Simulation summary

[RPBE//rev-vdW-DF2] elementary step Ti(CH3)Cl* → Ti(CH3)* + Cl* at the Si/Ti-terminated (0001) surface of Ti5Si3 (remark: the program warned about an electronic state): E_a from the adsorbed reactant = 0.46 eV
[r2SCAN molecular dynamics] monoclinic ZrO2(-111), initially bare, with O replaced by 2 Cl at 3.0 per nm², recoil ejection of ZrCl from the surface, ZrCl with its bridging ligands kicked collectively along the outward normal, 4 Zr–O + 1 Zr–Cl + 1 Cl–Zr bonds to the surface, Zr depth 2.35 Å below the top atom, cell area 1.33 nm², 0 K (remark: not checked against measurements; it probably has to squeeze past another atom; the threshold for a recoil of one of its atoms alone could be quite different): threshold kick energy for the Zr to escape as ZrClO2 = 21.3 eV
[LC-ωPBE-D3(BJ)/SMD//B3LYP-D4] wet-chemical oxidation of the Si-C bond in a SiOCH low-k dielectric (Si(OSiH3)2(OH)-CH3 cluster) by aqueous H2SO5, nonconcerted oxidation, 3 additional explicit H₂O, 1 M preformed etchant complex (remark: this method missed its lab check; B3LYP-D4 and ωB97M-V disagree, so the saddle may be misplaced): Gibbs energy of activation at 25 °C taken as the largest increase from the reactants or any preceding minimum = 191.6 kJ mol⁻¹, per-bond log10 TST rate (rate in s⁻¹) for 1 M preassociated etchant at T = 25 °C = -20.8
[HSE06] C on O's site with added H near the interface of amorphous Al2O3 on bixbyite In2O3(001), 2.5 Å into the bixbyite In2O3 from interface 1 (remark: one site in one model; a metastable level; includes a wider rearrangement of the stack; this method missed its lab check): +2/+1 ionization level above the VBM of bixbyite In2O3 = 2.20 eV
[r2SCAN molecular dynamics] monolayer of MoS2, then modified (added H: 8.6 per nm²), recoil ejection of H2S from the surface, kick along the outward normal to the group H2S as a whole, which has 1 S-Mo bond to the surface and whose S lies 0.66 Å below the highest atom, 1.40 nm² cell at 0 K, one trajectory after a recoil of 0.1942 eV: H2S displacement along the outward normal at t = 57.99 fs = 0.510 Å, H2S displacement along the outward normal at t = 130.59 fs = 1.01 Å, H2S displacement along the outward normal at t = 185.59 fs = 1.52 Å, H2S displacement along the outward normal at t = 225.19 fs = 2.01 Å, H2S displacement along the outward normal at t = 260.39 fs = 2.5 Å, H2S displacement along the outward normal at t = 297.79 fs = 3.02 Å
[PBEsol ΔSCF on r2SCAN+rVV10 geometries] hydroxylated α-cristobalite SiO2(101) (single silanols, 4.9 OH/nm²), N atom (bonded to 2 C and Al; accepting an H bond from O; one of 3 alike) of intact adsorbed Al(NEt2)3, areal coverage of 0.61 per square nanometer (remark: its lab check passed, but had no case like this; at best metastable, as a reacted form is lower): N 1s core-level binding energy (CLBE, from the surface's pre-adsorption vacuum level, aligned to one measured peak) = 403.21 eV
[LDA] SnS-type SnGeSSe monolayer with Ge and S on top and Sn and Se on the bottom, in a form that is relaxed from a start with the two planes slid opposite ways, and the metals close together between the chalcogens, on the polar form's lattice (remark: not checked against measurements): total energy with respect to the polar structure = 64.46 meV per 4-atom cell
[r2SCAN] an extra Ca atom in amorphous SiOCN with 11% H, Fermi level at mid-gap (remark: not checked against measurements; the glass is a bond-switching model; no lower charge was tried): energetically favoured charge state = 0.00 e
[r2SCAN+rVV10 on rev-vdW-DF2 geometries] bare Co(0001), ordered monolayer of the carboxylic acid C13H10O2 (R-COOH → RCOO* + ½ H2, R = biphenyl-4-yl), 3.17 molecules per nm², 1 per cell (remark: not checked against measurements): monolayer formation energy per molecule from the uncoated substrate and the vapor (negative values favorable) = -1.62 eV, surface work function prior to functionalisation = 5.14 eV
[r2SCAN] non-crystalline InGaZnO4, O atom (bonded to 2 In and 2 Zn; 2.94 Å from the defect) at an O vacancy with one H 2.4 Å away (charge -1; as H on metal; the missing O was bonded to 3 In and 1 Ga; the metals nearest to the vacant site are Ga at 1.4 Å, In at 1.9 Å, In at 2.1 Å, In at 2.5 Å and Ga at 3.4 Å) (remark: not checked against measurements; a learned potential made the glass; it may ionize in a larger cell; metals trap two of the electrons, and in HSE06 such forms are almost never as stable as charge +1; without the cell's charged background, about 0.2 eV higher per unit of positive charge; with the core hole its sign may differ): initial-state O 1s core-level shift (CLS) from the mean O binding energy in the defect-free film = -0.70 eV, O 1s BE shift (initial state only, same atom, defective minus pristine) = -0.14 eV
[HSE06+rVV10 on r2SCAN+rVV10 geometries] one Sr atom on free-standing monolayer 1H-MoTe2 with O in place of one Te of the upper face (remark: not checked against measurements): penetration barrier from above, relative to the landing site = 3.91 eV, permeation barrier through the sheet from the lower side, relative to the adsorption site where the atom lands = 2.17 eV
[r2SCAN with HSE06 band edges] Al8SbAs7 [No. 216], substitutional nitrogen impurity at the antimony site, ordered phase of the alloy, optimal growth conditions for incorporation, chemical potentials of -2.71 eV (N) and 0 eV (Sb) relative to their elemental references (remark: not checked against measurements): formation energy at the VBM for charge state 0 = 1.66 eV, defect formation energy E^f for a mid-gap Fermi level = 1.66 eV
[rev-vdW-DF2] the reaction HCOOH* → COOH* + H* on Ru(0001) precovered with 1.3 dmbd per nm², 1.59 nm² cell, dmbd: 2,3-dimethylbutadiene: C–H distance in the transition state, breaking bond = 1.36 Å, ν‡ (magnitude of the imaginary frequency, fixed slab) = 318 cm-1, q_ads(TS), net Bader charge = -0.60 e, ZPE(TS) − ZPE(reactant state) = -0.13 eV
[ωB97X-D3(BJ)] gaseous Ga(NH2)(NHtBu)2⁻, doublet, anion of: amidobis(tert-butylamido)gallium (remark: the ion is at best metastable): Hirshfeld atomic charge of Ga = 0.17 e, stockholder (Hirshfeld) charge on the amido ligand = -0.32 e, least positive Hirshfeld charge on one tert-butylamido ligand = -0.44 e, most positive Hirshfeld charge on one tert-butylamido ligand = -0.41 e, Hirshfeld spin population on the Ga atom = 0.65, Hirshfeld spin population of the amido group = 0.11
[ωB97M-V//ωB97X-D3(BJ)] gas-phase reaction MoO2(acac)2 + CH3OH ⟶ MoO(CH3O)(acac)2(OH), an addition, acac: acetylacetonate (remark: not checked against measurements; part of the path wasn't followed, so the barrier may be higher): ΔH‡(298 K) relative to separated reactants on the singlet surface = 94.1 kJ mol⁻¹
[rev-vdW-DF2] reaction SiH4* + Cl* → SiH3* + HCl* on Si-terminated MnP-type RhSi(011) (axes b < a < c) precovered with 8.8 Cl per nm², slab cell with a surface area of 1.58 nm² (remark: DFT didn't follow the whole path): Si–H distance in the transition state, breaking bond = 2.11 Å, d(H–Cl) at the transition state for the incipient bond = 1.45 Å, ν‡ (magnitude of the imaginary frequency, fixed slab) = 480 cm-1, q_ads(TS), net Bader charge = 0.21 e, ZPE(TS) − ZPE(reactant state) = -0.08 eV